At the HSE06 ΔSCF on r2SCAN geometries level, the Te–Te complex (TeSi–TeSi) in diamond cubic Si (space group Fd-3m, cubic) (charge 0, atom: Te with 3 Si at 2.57 to 2.58 Å, part of the defect) (remark: such values missed their lab check, which had only other elements; one k-point can split like atoms by about 0.3 eV; less sure, as charge may have moved towards the hole) shows a Te 3d XPS chemical shift vs. Te on the Si site (q = +2) of -1.54 eV.